{"formula": "Hg₅O₁₀Re₂", "sg": "No. 14", "xc": "G0W0@r²SCAN (with r²SCAN's spin-orbit coupling added)", "calculated G0W0+SOC direct band gap [eV]": 3.14, "calculated energy of the minimum direct gap above Eg in G₀W₀ with SO coupling [eV]": 0.25}
{"formula": "ordered Sr₀.₅Ca₀.₅As", "sg": "No. 189", "xc": "hybrid DFT (HSE06)", "calculated smallest valence-to-conduction band separation at the same k-point [eV]": 1.50}